Computed values

TlFeTe2 in P2_1/c by hybrid DFT (HSE06) => calculated min. direct gap 1.32 eV, calculated E_gap with SO coupling 1.28 eV, ρ 6.17 g/cm3, energy above the convex hull of competing phases 53 meV per atom [measured: TlFeTe2 (phase not stated): band gap = 0.42 eV (electrical conductivity vs temperature)]
GeIr2O7 in P2_1/c by r2SCAN+rVV10 => formation enthalpy -1.12 eV per atom